DFT results

We ran r²SCAN on r²SCAN+rVV10 geometries on a surface Al atom (bonded to 3 N, and to O of the adsorbate; 1.8 Å below the adsorbate-free surface's top heavy atom; Al-N 1.88 to 1.89 Å, Al-adsorbate O 1.77 Å) beside intact adsorbed acetylacetone (enol) on AlN(0001), with three F for every four top Al atoms (coverage 1.00 per nm²) (remark: the slab has an unscreened polarization field; a bond of the surface opens) and found that its Bader charge of Al (ground state) is 2.43 e and its Bader charge of Al (with the core hole, counting its charge) is 2.77 e.
We ran r²SCAN on the F–Zn complex (F(O)–Zn(Al)) in alpha-Al2O3 (R-3c, No. 167) (charge -2, atom: Al with 1 F at 1.77 Å and 5 O at 1.89 to 2.05 Å, 1.8 Å from the defect) and found that its Bader charge of Al (ground state) is 2.51 e and its change in the Bader charge of Al (from the perfect crystal) is -0.01 e.